Calculated properties

Within HSE06 hybrid DFT, F incorporated on the O sublattice neighboring an O monovacancy in bixbyite Y$_{2}$O$_{3}$ (charge 0, spin 1/2, about C1 symmetry, nucleus: Y with 6 O at 2.26 to 2.34 Å, 3.75 Å from the atom with the most spin) (remark: hardly checked against measurements for such a metal; the orbital term is left out, and may be large; the isotropic part lacks core polarization) is found to have an isotropic ⁸⁹Y hyperfine coupling a of -12.5 MHz and an axial ⁸⁹Y hyperfine coupling b (A∥ = a + 2b) of -0.92 MHz.

Ge incorporated on the Al sublattice neighboring Y incorporated on the Al sublattice in sapphire (Al$_{2}$O$_{3}$) (charge 0, spin 1/2, about C3 symmetry, nucleus: Y with 6 O at 2.07 to 2.27 Å, part of the defect, 2.98 Å from the atom with the most spin) was studied in DD-PBE0 on HSE06 geometries (remark: this charge is never the stable one; the isotropic part lacks core polarization), where its isotropic ⁸⁹Y hyperfine coupling a equals 1.96 MHz and its axial ⁸⁹Y hyperfine coupling b (A∥ = a + 2b) equals -0.10 MHz.

Within HSE06 hybrid DFT, Hf on La's site next to Y on La's site in hexagonal La2O3 in P-3m1 (charge 0, spin 1/2, about C1 symmetry, nucleus: Y with 5 O at 2.22 to 2.43 Å, part of the defect, 3.58 Å from the atom with the most spin) (remark: the isotropic part lacks core polarization) is found to have an isotropic ⁸⁹Y hyperfine coupling a of -0.31 MHz and an axial ⁸⁹Y hyperfine coupling b (A∥ = a + 2b) of -1.21 MHz.

Y incorporated on the Hf sublattice neighboring a Cu interstitial in monoclinic HfO$_{2}$ in P2$_{1}$/c (charge +1, spin 1/2, about C1 symmetry, nucleus: Y with 7 O at 2.16 to 2.34 Å, part of the defect, 3.0 Å from the atom with the most spin) was studied in PBEsol on HSE06 geometries (remark: hardly checked against measurements for such a metal; the isotropic part lacks core polarization), where its isotropic ⁸⁹Y hyperfine coupling a equals 1.25 MHz and its axial ⁸⁹Y hyperfine coupling b (A∥ = a + 2b) equals 0.06 MHz.

Within DD-PBE0 on HSE06 geometries, F incorporated on the O sublattice neighboring Y incorporated on the Hf sublattice in ordered Hf$_{0.5}$Zr$_{0.5}$O$_{2}$ in Pc (polar orthorhombic phase, Hf and Zr in alternate (001) planes, charge -1, spin 1/2, on the O site with 1 Hf and 2 Zr at a mean 2.11 Å, about C1 symmetry, nucleus: Y with 7 O at 2.15 to 3.00 Å and 1 F at 2.32 Å, part of the defect, 3.9 Å from the atom with the most spin) (remark: hardly checked against measurements for such a metal; this charge is never the stable one; the isotropic part lacks core polarization) is found to have an isotropic ⁸⁹Y hyperfine coupling a of 0.00 MHz and an axial ⁸⁹Y hyperfine coupling b (A∥ = a + 2b) of -0.07 MHz.

Cl incorporated on the O sublattice neighboring Y incorporated on the Zr sublattice in monoclinic ZrO$_{2}$ in P2$_{1}$/c (charge -1, spin 1/2, on the O site with 3 Zr at a mean 2.09 Å, about C1 symmetry, nucleus: Y with 6 O at 2.16 to 2.35 Å and 1 Cl at 2.67 Å, part of the defect, 3.65 Å from the atom with the most spin) was studied in HSE06 hybrid DFT (remark: hardly checked against measurements for such a metal; the isotropic part lacks core polarization), where its isotropic ⁸⁹Y hyperfine coupling a equals 0.33 MHz and its axial ⁸⁹Y hyperfine coupling b (A∥ = a + 2b) equals 0.06 MHz.

N incorporated on the O sublattice neighboring Y incorporated on the Ti sublattice in anatase TiO$_{2}$ (charge -1, spin 1/2, about C2v symmetry, nucleus: Y with 5 O at 2.12 to 2.24 Å and 1 N at 2.34 Å, part of the defect, 2.34 Å from the atom with the most spin) was studied in PBEsol on HSE06 geometries (remark: this charge is never the stable one; the isotropic part lacks core polarization), where its isotropic ⁸⁹Y hyperfine coupling a equals 1.95 MHz and its axial ⁸⁹Y hyperfine coupling b (A∥ = a + 2b) equals -0.69 MHz.

P on Ge's site next to Y on Ge's site in alpha-quartz GeO2 in P3121 (charge +1, spin 1/2, about C1 symmetry, nucleus: Y with 6 O at 2.04 to 3.00 Å, part of the defect, 2.48 Å from the atom with the most spin) was studied in DD-PBE0 on HSE06 geometries (remark: a lower, rearranged state exists; the isotropic part lacks core polarization), where its isotropic ⁸⁹Y hyperfine coupling a equals 4.83 MHz and its axial ⁸⁹Y hyperfine coupling b (A∥ = a + 2b) equals 0.06 MHz.